Task: estimate the SevenNet-l3i5 (machine-learned potential) result for Sr2AlGaGe2 in Pmm2.
Answer: energy of mixing from SrAlGe and SrGaGe in the P-6m2 structure -1.158 meV/atom